Computed values

| Compound | Symmetry | Case | Functional | Remark | Shear modulus G at small strain [GPa] |
|---|---|---|---|---|---|
| Mo3Si | Pm-3n, no. 223 | Cr3Si-type structure, in shear on (011) along [100], other stresses relaxed | r²SCAN | - | 119 |
| CdTe | F-43m, no. 216 | in shear on (111) along [-1-12], other stresses relaxed | r²SCAN | - | 10.5 |
| HfS2 | P-3m1, no. 164 | 1T polytype, in shear on (0001) along [1-100], other stresses relaxed | r²SCAN+rVV10 | the indices depend on the axes' setting, which may be turned 180° about c from the usual one | 10.3 |
| CaO | Fm-3m, no. 225 | in shear on (001) along [110], other stresses relaxed | r²SCAN | - | 80 |
| BP | F-43m | in shear on (111) along [-1-12], other stresses relaxed | r²SCAN | - | 159 |
| SiC | P63mc | wurtzite structure, in shear on (10-10) along [-12-10], other stresses relaxed | r²SCAN | - | 215 |